HSE06 hybrid DFT predicts that La on the In site in InLaGeS4 (P21) (remark: further charges may be stable) has a transition level above valence band (+2/0) of 1.24 eV and a transition level below conduction band (+2/0) of 0.93 eV. r²SCAN with HSE06 band edges predicts that Al-site Sc in α-alumina (R-3c) has a transition level above valence band (0/-1) of 7.78 eV and a transition level below conduction band (0/-1) of 0.31 eV.